MgAgSeSO6 (space group No. 8); hybrid DFT (HSE06) (remark: doubtful: the cell and its end members may not have kept one structure); MgAgSe2O6–MgAgS2O6 mixing energy (C2/m endmembers as reference): 41.53 meV per atom